DFT results

With PBEsol, we obtain for Li2AgHF2 (space group P-3m1) (+1.5% biaxial strain in the (0001) plane) (remark: doubtful) a density of states within about 0.2 eV of the Fermi level of 0.070 states/eV per atom. With PW91, we obtain for ZrWZn6 (space group P4/mmm) a density of states within about 0.2 eV of the Fermi level of 0.298 states/eV per atom. With PBE+D3(BJ), we obtain for AlB3As4 (space group #44) (under an applied pressure of 2 GPa) (remark: doubtful) a density of states within about 0.2 eV of the Fermi level of 0.117 states/eV per atom. Calculations on GaBi (space group F-43m) (on the lattice of GaSb) with rSCAN (remark: doubtful) yield a density of states within about 0.2 eV of the Fermi level of 0.026 states/eV per atom. With PBE+D3(BJ), we obtain for WMoP2I2 (space group #187) a density of states within about 0.2 eV of the Fermi level of 0.567 states/eV per atom. Calculations on fluorite-type Al2Cu ((001) biaxial strain, ε = -2%) with r2SCAN+D4 yield a density of states within about 0.2 eV of the Fermi level of 0.265 states/eV per atom, a mean Fermi velocity of 11.63 10⁵ m/s, an energy relative to the unstrained cell of 7.613 meV/atom and a mean in-plane stress, positive in tension of -4.202 GPa. With LDA, we obtain for ScTi3C4 (space group #65) ((010) plane strained biaxially by +3%, remaining dimensions unchanged) a density of states within about 0.2 eV of the Fermi level of 0.287 states/eV per atom. Calculations on a two-dimensional structure of WReSSe3 (+3% in-plane biaxial strain) with PBEsol yield a density of states within about 0.2 eV of the Fermi level of 0.523 states/eV per atom, an energy relative to the unstrained cell of 18.23 meV/atom and a mean in-plane stress, positive in tension of 3.120 N/m. With r²SCAN, we obtain for Ta2NbSi6 (space group #21) ((001) plane strained biaxially by +3%, remaining dimensions unchanged) a density of states within about 0.2 eV of the Fermi level of 0.327 states/eV per atom, an energy relative to the unstrained cell of 33.73 meV/atom and a mean in-plane stress, positive in tension of 11.62 GPa. Calculations on CuInHf2O6 (space group #123) with SCAN (remark: doubtful) yield a density of states within about 0.2 eV of the Fermi level of 0.101 states/eV per atom. With LDA, we obtain for 9R metallic lithium (space group #166) a density of states within about 0.2 eV of the Fermi level of 0.502 states/eV per atom and a mean Fermi velocity of 7.567 10⁵ m/s. Calculations on RhCo (space group #166) (under an applied pressure of 8 GPa) with PBE+rVV10L yield a density of states within about 0.2 eV of the Fermi level of 1.516 states/eV per atom, a mean Fermi velocity of 3.638 10⁵ m/s, a spin polarisation near the Fermi level of -12.95 % and a largest spin moment on one atom of 1.666 μB. Calculations on CoNi2Fe2 (space group #139) with PBE yield a density of states within about 0.2 eV of the Fermi level of 0.677 states/eV per atom, a spin polarisation near the Fermi level of -55.60 %, a largest spin moment on one atom of 2.799 μB, a Drude plasma energy (mean over directions) of 5.637 eV, a Drude plasma energy (in the basal plane) of 5.681 eV and a Drude plasma energy (along c) of 5.547 eV. With optB86b-vdW, we obtain for MnFeAl2 (space group #123) (-1.5% axial strain along [100] at fixed cross-section) a density of states within about 0.2 eV of the Fermi level of 0.799 states/eV per atom, a mean Fermi velocity of 2.702 10⁵ m/s, a spin polarisation near the Fermi level of -55.38 % and a largest spin moment on one atom of 2.093 μB. With PBEsol, we obtain for Ti2Zr2MoC5 (space group #160) ((0001) biaxial strain, ε = -1.5%) a density of states within about 0.2 eV of the Fermi level of 0.235 states/eV per atom, an energy relative to the unstrained cell of 8.780 meV/atom and a mean in-plane stress, positive in tension of -8.629 GPa. With r²SCAN, we obtain for In2BSb3 (space group #164) a density of states within about 0.2 eV of the Fermi level of 0.413 states/eV per atom. With LDA, we obtain for Pd2Ni2SiGe3 (space group Pm) (-1.5% biaxial strain in the (001) plane) a density of states within about 0.2 eV of the Fermi level of 0.317 states/eV per atom. With LDA, we obtain for TiAs (space group P63/mmc) (+2% biaxial strain in the (0001) plane, other dimensions held) a density of states within about 0.2 eV of the Fermi level of 0.519 states/eV per atom. With r²SCAN, we obtain for SbNbTe4 (space group #187) a density of states within about 0.2 eV of the Fermi level of 0.828 states/eV per atom. Calculations on AlMo (space group P3m1) with TPSS yield a density of states within about 0.2 eV of the Fermi level of 0.886 states/eV per atom. With r²SCAN, we obtain for YZrS2 (space group #166) (under an applied pressure of 12 GPa) a density of states within about 0.2 eV of the Fermi level of 0.404 states/eV per atom and a mean Fermi velocity of 8.272 10⁵ m/s. With PBE, we obtain for TiTa (space group #65) a density of states within about 0.2 eV of the Fermi level of 1.734 states/eV per atom and a mean Fermi velocity of 3.606 10⁵ m/s. Calculations on TaTi3Si4 (space group Pmmm) with PW91 yield a density of states within about 0.2 eV of the Fermi level of 0.604 states/eV per atom. Calculations on VWO5 (space group #107) with LAK yield a density of states within about 0.2 eV of the Fermi level of 0.326 states/eV per atom.